IrCl2⁺ formation from gas-phase IrFCl2 (e⁻ + IrFCl2 → IrCl2⁺ + F + 2e⁻) was studied in CCSD(T)//ωB97X-D3(BJ) (remark: not checked against measurements), where its thermochemical threshold energy at 0 K equals 13.13 eV.
Within r²SCAN-D4//ωB97X-D3(BJ), the gas-phase dissociative electron attachment e⁻ + CoMe(CO)3 → Co(CO)3⁻ + CH3 (remark: not checked against measurements; the double hybrid and the other functionals disagree; a ground state's spin is unsure) is found to have a thermochemical threshold energy at 0 K of -0.43 eV.
the H⁻ + Mo(CO)2⁺ ion-pair channel of gas-phase MoH(CO)2 under electron impact was studied in r²SCAN-D4//ωB97X-D3(BJ) (remark: not checked against measurements), where its thermochemical threshold energy at 0 K equals 9.43 eV.
dissociative ionization of gaseous AlH$_2$(NiPr$_2$) by electron impact to give AlH$_2$, rearranged NiPr$_2$⁺ and 2 outgoing electrons was studied in B2GP-PLYP-D3(BJ)//ωB97X-D3(BJ) (remark: not checked against measurements), where its thermochemical threshold energy at 0 K equals 9.05 eV.